DFT results

With r2SCAN+D3(BJ)-ATM+SOC, we obtain for BaScCuTe3(110) (space group P21/m, monoclinic) (thickness t = 7.6 Å) (remark: doubtful: it includes the strain energy of another functional's geometry) a surface energy per unit area of 0.53 J/m^2.
Calculations on Cd2Al7GeAs8S2 (space group R3m) (middle pair) with DFT (LDA) (remark: doubtful: it includes the strain energy of another functional's geometry) yield an E(pair) − E(isolated defects) of 0.015 eV.
Calculations on a germanium-for-gallium substitution (site 3 of 3) in ScRh6Ga5 (space group C2/m, monoclinic) (substituted fraction x = 1/15) with DFT (r2SCAN) yield a cell parameter a of 4.287 Å, a b lattice parameter of 12.84 Å, a unit-cell edge length c of 6.087 Å, a mean dopant–neighbour distance over the 8 closest atoms of 2.568 Å and a change in average atomic volume of 0.192 %.
With HISS, we obtain for Al substituting for Ga (next to 1 Ga, 1 S and 2 Te) in a sheet of Ga3TeSeS (5.56% Al) (remark: doubtful: the k-mesh, or the interpolation on it, may be too coarse) a VBM depth below vacuum of 6.02 eV.